crystal & symmetry & theory & remark & formation enthalpy [eV atom⁻¹] \\
\hline
Rh5Ge3 & Pbam & optPBE-vdW & doubtful: it includes the strain energy of another functional's geometry & -0.40 \\